DFT results

Calculations on the (010) surface of CuSbSe [Pnma] (8.2 Å film) with DFT-r2SCAN yield a mean distance to the nearest neighbour of 2.429 Å, a distance between the film's outermost nuclei of 6.688 Å and a shortest distance between two atoms of 2.339 Å.